DFT results

At the HISS level, H at an interstitial site near the interface between HfO2/SiO2 and strained Si0.75Ge0.25(001) (in-plane lattice parameter of Si) (0.6 Å into the Si0.75Ge0.25 from interface 1, the upper (001) face of Si0.75Ge0.25 against SiO2, bonded to 2 Si at charge +1, bonded to 1 Si at charge -1) (remark: one site in one model; a metastable level in HSE06; its rebonding leaves an atom further out short of a bond; the same calculation in HSE06 missed its lab check) shows a (0/-1) charge transition level above the VBM of Si0.75Ge0.25 of 0.55 eV.

According to harmonic transition-state theory on optB88-vdW//rev-vdW-DF2, the reaction Co(CH2CHCH2)(CO)3* + H* → Co(CO)3* + CH3CHCH2* on Si-terminated CoSi2(111) precovered with 8.1 H per nm² (1.49 nm² cell) (remark: the same calculation in rev-vdW-DF2 missed its lab check on clean surfaces' barriers; the layer has a lower arrangement that the search missed; the barrier may be far too high, as the path may not begin at the reactant's lowest pose; only an estimate, as no saddle converged; may be too fast, as any rise to the separated fragments isn't counted) has a log₁₀(k1/s⁻¹), forward step, per site with θ = 1 for each adsorbed reactant, T = 200 °C of -8.2, a log₁₀(k1/s⁻¹), forward step, per site with θ = 1 for each adsorbed reactant, T = 300 °C of -4.4 and a log₁₀(k1/s⁻¹), forward step, per site with θ = 1 for each adsorbed reactant, T = 400 °C of -1.8.

At the r2SCAN on HSE06 geometries level, the lutetium–silicon complex (Lu_{Hf}–Si_{Hf}) in baddeleyite-type hafnium oxide (q = 0, S = 1/2, approximately C1 symmetry) (remark: a lower, rearranged state exists) shows a sum of Hf atomic spin populations of -0.02 electrons, a sum of Lu atomic spin populations of 0.00 electrons, a sum of O atomic spin populations of 1.02 electrons and a sum of Si atomic spin populations of -0.01 electrons.

According to r2SCAN molecular dynamics, the recoil ejection of Ru from the surface of clean Ru(10-10) surface (kick 50° from the outward normal at a random open azimuth to the outermost Ru atom with 8 Ru-Ru bonds to the surface, 0.92 nm² cell at 0 K, single trajectory after a 17.2 eV recoil) has a ΔPE at 132.71 fs of 6.96 eV, a ΔPE at 177.47 fs of 7.63 eV and a ΔPE at 234.12 fs of 7.71 eV.